DFT results

PbCrO(BO3) in Pnma, No. 62 was studied in r2SCAN+U, where its n(Pb 6s) per atom summed over filled states equals 1.7, its normalized first moment of the occupied Pb 6s projected density of states about the VBM equals -6.34 eV, its n(Pb 6p) per atom summed over filled states equals 1.0, its normalized first moment of the occupied Pb 6p projected density of states about the VBM equals -3.65 eV, its n(Cr 3d) per atom summed over filled states equals 4.1 and its normalized first moment of the occupied Cr 3d projected density of states about the VBM equals -2.44 eV.

Within r²SCAN, Sc2Mn3Ir in C2/m is found to have a n(Sc 3d) per atom summed over filled states of 1.9, a band center ε_3d − E_F of occupied Sc states of -1.81 eV, a n(Mn 3d) per atom summed over filled states of 5.7, a band center ε_3d − E_F of occupied Mn states of -2.90 eV, a n(Ir 5d) per atom summed over filled states of 8.1 and a band center ε_5d − E_F of occupied Ir states of -3.10 eV.

Within r²SCAN, BaIr2AsP in I4mm, No. 107 is found to have a n(Ba 5p) per atom summed over filled states of 6.0, a band center ε_5p − E_F of occupied Ba states of -14.27 eV, a n(Ir 5d) per atom summed over filled states of 7.9, a band center ε_5d − E_F of occupied Ir states of -3.85 eV, a n(As 4s) per atom summed over filled states of 1.7 and a band center ε_4s − E_F of occupied As states of -12.18 eV.

Within r²SCAN, SrLaIr2Ge4 in Amm2, No. 38 is found to have a n(Ge 4s) per atom summed over filled states of 1.4, a band center ε_4s − E_F of occupied Ge states of -8.89 eV, a n(Ge 4p) per atom summed over filled states of 2.8 and a band center ε_4p − E_F of occupied Ge states of -3.20 eV.

Within r2SCAN+U, AcMnTeO6 in Cc, No. 9 is found to have a n(Mn 3d) per atom summed over filled states of 4.9, a normalized first moment of the occupied Mn 3d projected density of states about the VBM of -3.87 eV, a n(Ac 6d) per atom summed over filled states of 0.9, a normalized first moment of the occupied Ac 6d projected density of states about the VBM of -4.14 eV, a n(Ac 5f) per atom summed over filled states of 0.4 and a normalized first moment of the occupied Ac 5f projected density of states about the VBM of -3.48 eV.

Cr2TaSe6 in C2/m, No. 12 was studied in r2SCAN+rVV10, where its n(Cr 3d) per atom summed over filled states equals 4.8, its band center ε_3d − E_F of occupied Cr states equals -1.98 eV, its n(Ta 5d) per atom summed over filled states equals 3.7, its n(Se 4p) per atom summed over filled states equals 4.4 and its band center ε_4p − E_F of occupied Se states equals -2.79 eV.

AmZrO3 in Pnma, No. 62 was studied in r²SCAN, where its n(Am 6d) per atom summed over filled states equals 1.0, its normalized first moment of the occupied Am 6d projected density of states about the VBM equals -5.81 eV, its n(Am 5f) per atom summed over filled states equals 6.8, its normalized first moment of the occupied Am 5f projected density of states about the VBM equals -0.23 eV, its n(Zr 4d) per atom summed over filled states equals 1.8 and its normalized first moment of the occupied Zr 4d projected density of states about the VBM equals -6.34 eV.

BaZr2Se4 in Cmcm, No. 63 was studied in r2SCAN+rVV10, where its n(Ba 5p) per atom summed over filled states equals 6.0, its band center ε_5p − E_F of occupied Ba states equals -14.05 eV, its n(Zr 4d) per atom summed over filled states equals 2.9, its n(Se 4p) per atom summed over filled states equals 4.8 and its band center ε_4p − E_F of occupied Se states equals -4.14 eV.